Crystal  Symmetry  System  Theory  Remark  ΔE_f [eV]  lab value
HgKSb  No. 194  neutral vacant Hg site, 24-atom cell, chemical potentials of the pure elements  MACE-MPA-0 (machine-learned potential)  -  0.4  -
GaN  -  neutral vacant N site, 36-atom host supercell, N-rich regime  DFT-PBEsol  -  4.0  -
ordered Sc0.8In0.2N  No. 12  neutral vacant N site (next to 2 In and 4 Sc), 30-atom cell, chemical potentials of the pure elements  SevenNet-l3i5 (machine-learned potential)  -  2.3  -
AgCsO  No. 139  neutral vacant O site, 36-atom cell, chemical potentials of the pure elements  MACE-MPA-0+D3(BJ) (machine-learned potential)  -  3.3  -
h-Al2Ti  -  neutral interstitial O, 36-atom host supercell, Al-rich regime  MACE-MPA-0 (machine-learned potential)  doubtful  -3.2  -
ordered In0.2Ga0.6Al0.2As  No. 8  neutral antisite Al on the Ga sublattice (site 2 of 3), 30-atom cell, chemical potentials of the pure elements  DFT-PBE  doubtful  -0.3  -
TiBaO3  No. 38  neutral interstitial H, 30-atom cell, chemical potentials of the pure elements  DFT-PBEsol  -  0.9  -
Ag  -  neutral single vacancy, 27-atom cell, chemical potentials of the pure elements  SCC-DFTB (tight binding)  -  1.4  Ag (Fm-3m): vacancy formation energy 1.09 eV (single vacancy, bulk and X-ray expansion)